HISS gives V_O + Cl near the interface of a-HfO2 on a-In2O3 (d_int = 5.4 Å (in a-HfO2, from interface #1)) (remark: one site in one model; shallow levels aren't counted) a stable charge state across the a-In2O3 band gap of 1 e.